r2SCAN+rVV10 predicts that the reaction HfI4 → HfI3* + I* at a full inhibitor layer of aniline (bound by aniline → C6H6N* + ½ H2; 1.9 per nm²) on bare Ru(0001) (1.57 nm² cell) (remark: an unconfirmed saddle; the inhibitors move aside, over an unknown barrier) has a reacting Hf-I distance at the transition state of 3.63 Å and a reacting I-Ru distance at the transition state of 2.79 Å.